Simulation summary

r²SCAN+rVV10 with HSE06 band edges predicts that cubic GeTe(111) deposited on Bi2Te3(0001) has a VBO (GeTe relative to Bi2Te3) of 1.06 eV and a CBO (GeTe relative to Bi2Te3) of 1.08 eV. r²SCAN+rVV10 with HSE06 band edges gives SnS(100) deposited on Si(110), coincidence cell 3 a VBO (SnS relative to Si) of -0.114 eV and a CBO (SnS relative to Si) of -0.00113 eV. r²SCAN+rVV10 with HSE06 band edges predicts that P4/nmm ThOS(001) on Fd-3m Si(100) has a VBO (ThOS relative to Si) of -1.44 eV and a CBO (ThOS relative to Si) of -0.711 eV. r²SCAN+rVV10 with HSE06 band edges predicts that BaS(100) deposited on TaON(100), coincidence cell 2 has a VBO (BaS relative to TaON) of 1.19 eV and a CBO (BaS relative to TaON) of 1.18 eV.